- shorted parallel-plate capacitor made of (0001)-oriented WZ Al0.67Sc0.33N and (111)-oriented, titanium-terminated TiN electrodes, 8 cation planes thick, ordered alloy with zigzag chains of the rarer cation, rock-salt TiN strained to fit the film, single domain, with 1/3 F added for each outermost cation at its top interface, polarized away from the top interface: r2SCAN+rVV10 (remark: not checked against measurements; the electrode is strained by up to 5.6%; an interface reacted) out-of-plane strain in the film's middle (relative to the bulk at the same in-plane lattice) 0.7 %
- short-circuited TiN(111)/Pca2_1-ZrO2(001)/TiN(111) heterostructure with each electrode terminated by its Ti plane, 8 cation planes thick, rock-salt TiN strained to fit the film, abrupt single-domain model, polarization counted from cubic fluorite, with 1/2 H added for each outermost cation at its top interface, polarized away from the top interface: r2SCAN+rVV10 (remark: not checked against measurements) out-of-plane strain in the film's middle (relative to the bulk at the same in-plane lattice) 0.1 %, mean out-of-plane polar cation-anion offset in the bulk 0.29 Å